Calculated properties

HSE06 ΔSCF on r²SCAN+rVV10 geometries gives an F atom (bonded to Si of the surface) of reacted PF5 (split into F4HOP (with OH from the slab, with no bond to the surface) and F (on Si)) on α-cristobalite SiO2(101) with 4.9 single silanols per nm² (coverage 0.61 per nm²) (remark: not checked against measurements; other products may be lower) a F 1s CLS w.r.t. site-averaged P-bound F in PF5(g) of -2.41 eV.

HSE06 ΔSCF on r²SCAN+rVV10 geometries predicts that an F atom (in F5W; bonded to W; one of 2 alike) of reacted WF6 (split into F5OW (with O from the slab, on Hf) and F (on Hf)) on HfO2(001) (monoclinic, clean surface) (coverage = 0.95/nm2) (remark: not checked against measurements; the surface is metastable, as it has a lower form; other products may be lower; less sure, as electrons probably drifted into a level that the hole pulls down) has a F 1s XPS chemical shift referenced to the F atom bonded to W in the free WF6 molecule of -1.08 eV.

PBEsol ΔSCF on r²SCAN+rVV10 geometries predicts that an F atom (bonded to Al of the surface; one of 2 alike) of reacted SiF2 (split into Si (on O) and 2 × F (on Al)) on pristine α-Al2O3(0001) (coverage = 0.73/nm2) (remark: not checked against measurements; other products may be lower) has a F 1s XPS chemical shift referenced to the F atom bonded to Si in the free SiF2 molecule of -4.22 eV.